First-principles data

Task: estimate the PBE result for Ag<sub>2</sub>Y in #139 (under +1.5% shear between [110] and [001]) (remark: without LO-TO splitting).
Answer: ω<sub>max</sub>(Γ) 164 cm⁻¹